crystal  system  method  remark  net number of unpaired spins (1.1 Å apart)
an isolated pair of neutral Ca and Kr atoms  lowest electronic state found, spin-unrestricted  scalar-relativistic ωB97M-V  unlike r2SCAN's  2